Calculated properties

Q: What does hybrid DFT (HSE06) give for a pair made of a Be-for-Ga substitution and a Mg-for-Ga substitution in hexagonal GaN (total spin moment of 1 μB in the +1 charge state and 0 μB in the 0 charge state) (remark: one charge is never the lowest (negative U); the spin is unsure; from an extrapolated curve; such values missed their lab check)?
A: The energy released on relaxing charge state +1 from the equilibrium geometry of charge state 0 to its own is 1.03 eV and the electron–phonon coupling strength (Huang–Rhys factor) in charge state +1, from the geometry of charge state 0 is 19.

Task: estimate the r2SCAN+rVV10+SOC result for F on Se's site in free-standing monolayer WSe2 (2H) under 4% biaxial tension (remark: such values missed their lab check).
Answer: ε(+/0) − Ev 0.28 eV, donor ionization energy (+/0) 0.68 eV and vacuum-aligned ε(+1/0) -4.98 eV

Task: estimate the optB86b-vdW on r2SCAN geometries result for Ti diffusion via vacancies in hexagonal MoC in #187 (Mo-site substitutional–vacancy pair, vacancy also on the Mo site) (remark: the same calculation in r2SCAN missed its lab check).
Answer: activation energy of diffusion at a fixed vacancy concentration 2.78 eV

Task: estimate the DFT-PBEsol result for a single W adatom on one pseudomorphic layer of Ru grown on Ta(110) (remark: the clean slab's structure differs between functionals; the added element's arrangement is assumed).
Answer: nearest-neighbour distance to Ru at the saddle point for the most facile hop 2.36 Å, adatom height at the transition state of the easiest hop, relative to the clean surface's outermost atom 0.36 Å, atoms-in-molecules (AIM) charge at the saddle point of the minimum-barrier hop 0.25 e and Hirshfeld spin moment (absolute value) of the diffusing adatom at the top of the lowest hopping barrier 0.00 μ_B

Task: estimate the harmonic transition-state theory on r2SCAN+rVV10//rev-vdW-DF2 result for the reaction MoH2(EtCp)2* + O* → MoH2(EtCp)* + cyclo[C(CH2CH3)(O)CHCHCHCH]* on Mo(110) (remark: the same calculation in rev-vdW-DF2 missed its lab check on barriers; an adsorbate's ring lies on the surface, and has nearly left its metal; the saddle is only one stage's, and another may be higher; the barrier may be too low, as DFT didn't follow the whole path; DFT didn't follow the whole path).
Answer: log10 of the forward rate constant in site⁻¹ s⁻¹ at 200 °C and unit coverages -9.5, log10 of the forward rate constant in site⁻¹ s⁻¹ at 300 °C and unit coverages -5.7 and log10 of the forward rate constant in site⁻¹ s⁻¹ at 400 °C and unit coverages -3.0

Task: estimate the hybrid DFT (HSE06) result for Al on Si's site next to B on Si's site in α-quartz SiO2 in P3221 (in its lowest form at each charge) (remark: the pair may not be bound; not checked against measurements).
Answer: ∂E^f/∂ε_biax, (001) plane, tensile ε > 0, q = -2, EF = VBM 5 meV/%, strain sensitivity of the defect formation energy under [100] uniaxial tensile stress, signed minimum over orientations (q = -2, Fermi level at VBM) -20 meV/% and max. dE_f/dε over orientations (uniaxial stress ∥ [100], tensile ε > 0, q = -2, EF = E_VBM) 26 meV/%

Q: What does ωB97M-V//r2SCAN+rVV10 give for the reaction GeCl2(g) + Cl* → GeCl3* (insertion in a surface bond) at a surface Sn atom next to Ge on Ge(001) surface with a 2×1 surface unit cell and Cl termination (periodic surface cell, 2.56 nm²) (remark: not checked against measurements)?
A: The forward reaction barrier from the adsorbed state is 0.53 eV, the transition-state energy relative to the separated reactants is 0.10 eV, the activation energy of the reverse reaction is 0.81 eV and the overall kinetic barrier (largest cumulative energy climb between any state and a later one) is 0.53 eV.

Task: estimate the transition-state theory on r2SCAN+rVV10 result for the reaction GeH3* → GeH2* + H* (decomposition of an adsorbed fragment; the group's H moves to a surface Ge atom that is three or more bonds from its site) at the two atoms of one dimer (Ge-GeH3 and Ge-H) on otherwise clean Ge(001)-2×1 at ε∥ = −1.5% (periodic surface cell, 2.48 nm²) (remark: this method missed its lab check on barriers; a lower path may exist).
Answer: log10(k/s⁻¹) at 300 °C 1.9, log10(k/s⁻¹) at 400 °C 3.5 and log10(k/s⁻¹) at 500 °C 4.7

Task: estimate the one-shot HSE06 on r2SCAN+rVV10 orbitals and geometries result for a free-standing α-PbO2-type (Pbcn) SnO2(110) slab with 4 cation layers (planes indexed using lattice constants 4.7, 5.7, 5.2 Å, after adsorption of 2 HF on each face of the 39 Å² cell) (remark: not checked against measurements; sensitive to the arrangement of H; the k-mesh can miss a band edge).
Answer: EA (bulk band edge, mean of both faces) 6.61 eV

Task: estimate the HSE06 ΔSCF on r2SCAN geometries result for Ba on Hf's site next to interstitial H in monoclinic HfO2 in P21/c (charge -3, on the O site with 3 Hf at 2.04 to 2.14 Å, atom: Ba with 7 O at 2.37 to 2.70 Å and 1 H at 2.57 Å, part of the defect) (remark: such values missed their lab check, which had only other elements).
Answer: Ba 3d core-level binding energy shift relative to substitutional Ba on the Hf site in charge state -2 -0.01 eV

Task: estimate the HSE06 ΔSCF on r2SCAN geometries result for a metal with a share of the trapped electrons at an O vacancy (charge 0) in non-crystalline In–Ga–Zn oxide with [In]:[Ga]:[Zn] = 2:1:2 (remark: not checked against measurements; a learned potential made the glass; some sites may ionize in a larger cell).
Answer: In 3d core-level shift (CLS) averaged over the 5 sites with 5 O as bonded neighbours and referenced to the mean In binding energy in the defect-free film -0.45 eV

Task: estimate the DFT-PBEsol result for Ru diffusion along the coincidence-site-lattice interface between Cu(111) and Ta-terminated WC-structured TaN(0001) (4:3 coincidence cell, rotation angle 30°, TaN strained by -0.6% and -0.6%) (remark: the same calculation in r2SCAN missed its lab check; an idealized interface; may depend on the cell's width).
Answer: segregation energy referenced to the solute's lowest-energy site in bulk Cu (negative values favor segregation) -1.02 eV

Task: estimate the DFT (r2SCAN) result for a Zn atom (bonded to 5 O; 3.96 Å from the defect) at an O vacancy holding one H (charge -1; as H on metal; the missing O was bonded to 1 In and 2 Ga; nearest metals Ga at 1.7 Å, Ga at 1.8 Å, In at 2.4 Å, Zn at 2.8 Å and Zn at 3.2 Å) in InGaZnO4 in the amorphous state (remark: such values missed their lab check; a learned potential made the glass; metals trap two of the electrons, and in HSE06 such forms are almost never as stable as charge +1).
Answer: ⁶⁷Zn quadrupole coupling C_Q (eQV_zz/h) -19.7 MHz and quadrupolar asymmetry 0.64

Task: estimate the RPBE on r2SCAN geometries result for Os_{i} diffusion in hexagonal MoP in #187 (remark: not checked against measurements).
Answer: Em in the (001) plane 1.27 eV, 3D migration barrier 1.60 eV and dissolution energy of Os at the rate-limiting saddle point (reference: bulk osmium) 7.64 eV

Q: What does DFT (r2SCAN) give for cubic TaN in #225 (remark: not checked against measurements)?
A: The bulk ballistic conductance per unit area along [100] at 300 K is 1.49 ×10¹⁵ S/m².

Task: estimate the ωB97M-V//r2SCAN+rVV10 result for the reaction Al* + F* + Htfac(g) → Al(tfac)* + HF(g) (tfac = trifluoroacetylacetonate) at a top Al atom (originally bonded to 6 F) on α-AlF3(01-12) at its sixfold site (1.92 nm² cell) (remark: not checked against measurements).
Answer: ligand uptake energy (negative = exothermic) -1.49 eV